{"compound": "LuMn₂Sn₂", "space_group": "I4/mmm", "system": "-3% (100) biaxial strain", "method": "DFT (PBEsol)", "remark": "not the ground state", "net magnetic moment μ [Bohr magnetons per atom]": 0.00}
{"compound": "Ni₅Cu", "space_group": "P-6m2", "system": "under biaxial strain of +1.5% in the (0001) plane, other dimensions fixed", "method": "hybrid DFT (HSE06)", "net magnetic moment μ [Bohr magnetons per atom]": 0.72}
{"compound": "C₁₄H₂₀MnN₂O₁₀", "space_group": "P-1", "method": "optB88-vdW", "net magnetic moment μ [Bohr magnetons per atom]": 0.11}
{"compound": "CsFeSb", "space_group": "P4/nmm", "method": "r²SCAN+rVV10", "net magnetic moment μ [Bohr magnetons per atom]": 0.00}
{"compound": "Co₂Rh₂NiAg", "space_group": "Amm2", "system": "cell parameters taken from Co₂Cu₂NiAg", "method": "DFT (r2SCAN)", "net magnetic moment μ [Bohr magnetons per atom]": 1.04}
{"compound": "Ce₂CN₂O₂", "space_group": "P-3m1", "system": "cell parameters taken from Yb₂CN₂O₂", "method": "PBEsol+SOC", "net magnetic moment μ [Bohr magnetons per atom]": 0.27}
{"compound": "LiPrS₂", "space_group": "R-3m", "method": "DFT (PBEsol)", "net magnetic moment μ [Bohr magnetons per atom]": 0.50}
{"compound": "FrCrTe2", "space_group": "R-3m", "system": "on the lattice of FrCrSe2", "method": "DFT (PBEsol)", "net magnetic moment μ [Bohr magnetons per atom]": 0.74}
{"compound": "FeCoNi₆B₄", "space_group": "Amm2", "system": "P = 8 GPa", "method": "DFT (PBEsol)", "net magnetic moment μ [Bohr magnetons per atom]": 0.19}
{"compound": "Fe5Pt4Pd", "space_group": "Pmmm", "system": "at 12 GPa", "method": "r²SCAN-L", "net magnetic moment μ [Bohr magnetons per atom]": 1.61}
{"compound": "LaCoZn₃", "space_group": "Pm-3m", "method": "SCAN", "net magnetic moment μ [Bohr magnetons per atom]": 0.23}
{"compound": "Sc₃FeO₆", "space_group": "Cmc2₁", "method": "hybrid DFT (HSE06)", "remark": "not the ground state", "net magnetic moment μ [Bohr magnetons per atom]": 0.50}
{"compound": "HNiOCl", "space_group": "Cm", "system": "spins up-up-down", "method": "DFT (r2SCAN)", "net magnetic moment μ [Bohr magnetons per atom]": 0.17}
{"compound": "Gd2InO2", "space_group": "I4/mmm", "method": "hybrid DFT (HSE06)", "net magnetic moment μ [Bohr magnetons per atom]": 2.91}
{"compound": "Fe₅NiSi₂", "space_group": "P-4m2", "method": "AM05", "net magnetic moment μ [Bohr magnetons per atom]": 1.17}
{"compound": "PuNTe", "space_group": "P4/nmm", "system": "+1% biaxial strain in the (001) plane", "method": "hybrid DFT (HSE06)", "net magnetic moment μ [Bohr magnetons per atom]": 1.18}